Task: estimate the RPBE//rev-vdW-DF2 result for the reaction CH3OH* → CH2OH* + H* on Ru(0001) precovered with 3.1 Me-amd per nm² (1.59 nm² cell, Me-amd: N,N'-dimethylacetamidinate) (remark: the reactant is unbound in this method, so this means little).
Answer: activation barrier relative to the adsorbed reactant 1.83 eV